Simulation summary

| compound | symmetry | system | method | result |
|---|---|---|---|---|
| Sc4C3 | I-43d, cubic | Ti_Sc, 1 in every 32 substituted | r²SCAN | lattice constant a 7.187 Å; mean distance from the doped site to its 3 nearest neighbours 2.066 Å; change in volume per atom -0.653 % |
| Al4Sb3P | P-43m, cubic | Si_Sb, x_Si = 4.17% | r²SCAN | lattice constant a 5.983 Å; mean distance from the doped site to its 4 nearest neighbours 2.450 Å; change in volume per atom -0.751 % |
| Ta3Ti3Ge4 | C2, monoclinic | As_Ge (site 2 of 3), 1 in every 12 substituted | r²SCAN | lattice constant a 9.545 Å; lattice constant b 9.649 Å; lattice constant c 3.501 Å; mean distance from the doped site to its 9 nearest neighbours 2.644 Å; change in volume per atom 0.018 % |
| BZrN2Cl | I-4m2, tetragonal | C_N, 1 in every 10 substituted | r²SCAN | lattice constant a 3.966 Å; lattice constant c 8.888 Å; mean distance from the doped site to its nearest neighbour 1.453 Å; change in volume per atom 1.448 % |